Simulation summary

bare W(110), reaction Hf(NMe2)4 → C8H23HfN4* + H* (by C-H scission; Hf(NMe2)4 = tetrakis(dimethylamido)hafnium) at a full inhibitor layer of imidazole (bound by imidazole → C3H3N2* + ½ H2; 6.1 per nm²), less one molecule per cell,, 1.48 nm² cell, gas at 10 Pa | transition-state theory on optB88-vdW//r2SCAN+rVV10 (remark: not checked against measurements; the inhibitors move aside, over an unknown barrier; with estimated vibrations) | log10 of the rate constant from the adsorbed state in s⁻¹ at 250 °C -10.2
clean Ru(0001) surface, reaction Ru(EtCp)2 → C14H17Ru* + H* (by C-H scission; Ru(EtCp)2 = bis(ethylcyclopentadienyl)ruthenium) at a full inhibitor layer of phenylphosphonic acid (bound by PhPO3H2 → PC6H6O3* + ½ H2; 1.9 per nm²), less one molecule per cell,, 1.57 nm² periodic slab, gas held at 10 Pa | transition-state theory on rev-vdW-DF2//r2SCAN+rVV10 (remark: not checked against measurements; with estimated vibrations) | Arrhenius activation energy referenced to the adsorbed state at 250 °C 0.07 eV | log10 of the rate constant from the adsorbed state in s⁻¹ at 250 °C 12.4 | common logarithm of the rate coefficient for the reverse process (per second) at 250 °C 6.8 | decadic logarithm of the reaction probability per incident molecule at 250 °C 0.0